DFT results

Q: What does r2SCAN on HSE06 geometries give for Tl on Si's site in diamond cubic Si (space group Fd-3m) (charge 0, spin 1/2, about C3v symmetry, nucleus: Si with 4 Si at 2.35 to 2.36 Å, 7.89 Å from the atom with the most spin, mean of 3 alike) (remark: probably depends on the cell's size; the isotropic part lacks core polarization)?
A: The isotropic ²⁹Si hyperfine parameter A_iso is -3.04 MHz and the anisotropic HF interaction constant b for ²⁹Si (defined by A∥ = a + 2b) is -1.55 MHz.